According to r2SCAN+rVV10, Be₄CdTe₅ (I4̄, no. 82) has a crystallographic density Dx of 5.34 g/cm³, a signed distance to the hull of all other phases (positive above) of 23 meV per atom and an E_coh of 3.39 eV per atom.
At the r²SCAN level, AlZn₂Nb (P4/mmm, no. 123) shows a crystallographic density Dx of 6.93 g/cm³, a signed distance to the hull of all other phases (positive above) of -26 meV per atom, an E_coh of 3.57 eV per atom and a density of states at the Fermi level of 0.21 per eV per atom.